With r2SCAN, we obtain for the (001) facet of EuH2 [#62] (slab thickness = 13.8 Å) an electron affinity of 1.71 eV.
With r2SCAN, we obtain for the (100) surface of ZnTe [P42/mnm] (14.8 Å film) an electron affinity of 3.44 eV. As measured, ZnTe (F-43m) has an electron affinity of 3.5 eV (approximate value).
Calculations on the (001) facet of GaCsBr4 [#62] (slab thickness = 10.0 Å) with PBEsol yield an electron affinity of 3.50 eV.
With rev-vdW-DF2, we obtain for a thin film exposing the (11-20) face of Sr2AsI (film thickness ~9 Å, plane indexed on the ordered lattice, P replacing the outermost As atoms) an electron affinity of 2.52 eV.
Calculations on a 2D sheet of GeSb2Te4 [#55] (layer count 1) with TASK yield an electron affinity of 3.29 eV.
With N12-SX, we obtain for the (100) surface of Cs2CdAsH [P21/m] (14.5 Å film) an electron affinity of 1.00 eV.
With HSE06, we obtain for the (010) surface of KMnF4 [P21/c] (7.7 Å film) an electron affinity of 3.18 eV.
With rMS-RPBEl, we obtain for the (11-20) surface of Ga4BP5 [R3m] (3.7 Å film) an electron affinity of 3.61 eV.